Simulation summary

When Pb₅S₃Te₂ (I4̄m2) is calculated with LAK, the directional harmonic mean hole mass ⟨1/m_h*⟩⁻¹ is 0.390 m_0.
When HfZrMo₃Cr (R3m) is calculated with DFT-PBEsol, the cell volume per atom is 16.9 Å³/atom.
When Ca₂PdO₄ (Cmmm) is calculated with DFT-PBEsol, the ΔE_f is -2.03 eV/atom.
When BaSrFe₂O₆ (Fm3̄m) is calculated with DFT-HSE06, the cell volume per atom is 11.8 Å³/atom.
When BaMgZnAl (F-43m) (at 1.5 GPa) is calculated with HISS+SOC, the calculated bandgap energy is 0.00 eV.
When Au₃SF₂ (Immm) is calculated with optB88-vdW, the density of electronic states g(E) within roughly 0.4 eV on either side of the Fermi level is 0.249 states/eV per atom.
We ran DFT-r2SCAN on Ba₂N₂Br (C2/c) (uniaxial strain ε = -0.8% along [100]) and found that its density of electronic states g(E) within roughly 0.2 eV on either side of the Fermi level is 0.453 states/eV per atom, its strain energy is 0.221 meV per atom and its σ_uniaxial (tensile > 0) is -0.365 GPa.
We ran BEEF-vdW on Cs₂AgAuTe₂ (P6̄m2) (uniaxial strain ε = +1% along [0001]) (remark: without LO-TO splitting) and found that its highest-frequency Γ mode without LO–TO splitting is 117 cm⁻¹.
When CdSnSeTe (R3m) is calculated with DFT-PBEsol, the ΔE_f is -0.24 eV/atom.
We ran PET-OMat-S (machine-learned potential) on Rh₃Zn₂In (P4/mmm) and found that its ΔE_f is -0.40 eV/atom.
We ran DFT-PBEsol on ZnAl₂HfN₄ (I4̄2m) and found that its K_0 is 178 GPa.
When Tl2Ga2Se3Te (R3m) is calculated with r2SCAN+D3(BJ), the ΔE_f is -0.37 eV/atom.
When CoNiAgIr (Pmm2) (uniaxial strain ε = +0.5% along [010]) is calculated with DFT-PBEsol, the density of electronic states g(E) within roughly 0.2 eV on either side of the Fermi level is 1.380 states/eV per atom, the average Fermi velocity is 2.097 10⁵ m/s, the spin polarisation of the electronic states near the Fermi level is -39.01 %, the maximum spin magnetic moment on a single atom is 1.661 Bohr magnetons, the strain energy is 0.211 meV per atom and the σ_uniaxial (tensile > 0) is 1.344 GPa.
We ran HISS on Pb₃HfTi₂O₉ (P4mm) and found that its cell volume per atom is 13.2 Å³/atom.
We ran vdW-DF3-opt2 on Hf2PtS3Se3 (P3m1) (remark: doubtful: the gap is so narrow that the bands may be inverted) and found that its CBM effective mass is 0.42 m_0.
We ran DFT-r2SCAN on Nb₃Rh (Fm3̄m) and found that its ΔE_f is -0.24 eV/atom.